First-principles data

Calculations on ScGeTe4 (Cmc2_1) (under 6 GPa) with r²SCAN+rVV10 yield a unit-cell parameter a of 3.813 Å, a b of 14.97 Å, a c-axis length of 10.85 Å, a density of 6.736 g/cc, an average nearest-neighbor distance ⟨d_NN⟩ of 2.712 Å and a shortest Sc–X distance (X in the first shell) of 2.867 Å.
With LAK, we obtain for Hf3Cu (Pm-3m) (remark: doubtful) a density of states within about 0.2 eV of the Fermi energy of 1.369 states/eV per atom and an average electron speed at the Fermi level of 2.161 10⁵ m/s.
With PBEsol, we obtain for RuNi3Al4 (P4/mmm) a single-crystal elastic constant C33 of 263.6 GPa, a single-crystal elastic constant C44 of 130.8 GPa, a Poisson's ratio (Voigt–Reuss–Hill average) of 0.276, a longitudinal sound speed in the polycrystalline material of 6.902 km s⁻¹, an isotropic aggregate V_S of 3.838 km s⁻¹ and an elastic-constant Debye temperature T_D of 554.1 K.
Calculations on BaTiP2 (R-3m) (in the unit cell of BaHfP2) with PBEsol yield a density of states within about 0.2 eV of the Fermi energy of 0.291 states/eV per atom, an average electron speed at the Fermi level of 4.665 10⁵ m/s, a Hill-averaged shear modulus G_H of 34.81 GPa, an isotropic Young's modulus in the Voigt–Reuss–Hill (VRH) scheme of 86.27 GPa, a single-crystal elastic constant C11 of 93.13 GPa and a single-crystal elastic constant C12 of 25.47 GPa.
Calculations on SrIn2CdCl6 (R3) with r2SCAN yield a lowest zone-center optical phonon frequency (negative if imaginary) of 28.41 cm^-1.
With r2SCAN, we obtain for CsPo (P6_3/mmc) a density of 5.027 g/cc, an average nearest-neighbor distance ⟨d_NN⟩ of 3.642 Å, a unit-cell parameter a of 6.288 Å, a c-axis length of 6.595 Å and a minimum distance from Cs to any other atom of 3.987 Å.
Calculations on Sr2WO4 (I4/mmm) (ε_biax = +3% in the (100) plane) with PBEsol yield a mean atomic volume of 14.4 A^3/atom.
With HSE06, we obtain for Y2InGaAl3N7 (Cm) a calculated band gap E_g of 2.81 eV.
Calculations on V2Ir3Cd (P4/mmm) with PBEsol+DMFT yield a maximum long-time d-shell magnetic moment in the paramagnetic phase of 0.341 μB, a largest equal-time local magnetic moment of any d shell of 1.833 μB and a quasiparticle mass renormalization of 1.259.
Calculations on ordered In0.5Ga0.5P (P3m1) (ε_biax = -3% in the (0001) plane) with GLLB-SC yield a harmonic mean of the directional hole effective masses of 0.313 m_e.
With rVV10, we obtain for arsenic(V) chloride (P2_1/c) a B_0 of 12 GPa.
With SevenNet-0 (machine-learned potential), we obtain for Co2CuAl4 (R-3m) a single-crystal elastic constant C44 of 35.05 GPa, a Poisson's ratio (Voigt–Reuss–Hill average) of 0.366, a longitudinal sound speed in the polycrystalline material of 5.997 km s⁻¹, an isotropic aggregate V_S of 2.760 km s⁻¹ and an elastic-constant Debye temperature T_D of 390.9 K.